Computed values

A two-dimensional crystal of BiInTe3 (space group P21/m, No. 11) (2 layers) was studied in rVV10, where its calculated band-gap energy equals 0.17 eV. A (001) film of La2Ni3Si2 (about 12 Å thick (on the ordered crystal's own axes)) was studied in EV93, where its calculated band-gap energy equals 0.00 eV.